Q: What does r²SCAN+rVV10 give for cadmium(II) sulfate (R3̄)?
A: The net magnetic moment μ is 0.00 μB/atom.

Task: estimate the DFT (r2SCAN) result for Sr₃Fe₂O₅Br₂ (I4/mmm).
Answer: net magnetic moment μ 0.00 μB/atom

Q: What does r²SCAN+U give for CuCrO(PO₄) (C2/c)?
A: The net magnetic moment μ is 0.25 μB/atom.

Q: What does HSEsol give for PdPtS2 (Pmmm)?
A: The net magnetic moment μ is 0.00 μB/atom.

Q: What does hybrid DFT (HSE06) give for NaAlS2 (R-3m)?
A: The net magnetic moment μ is 0.00 μB/atom.

Task: estimate the DFT (r2SCAN) result for anhydrous sodium alum (C2/m).
Answer: net magnetic moment μ 0.00 μB/atom

Task: estimate the DFT-PBE result for Li7Pt2Ga (Imma).
Answer: net magnetic moment μ 0.00 μB/atom

Q: What does DFT (r2SCAN) give for CaYNi₄ (F4̄3m) (remark: the magnetic order is undecided)?
A: The net magnetic moment μ is 0.05 μB/atom.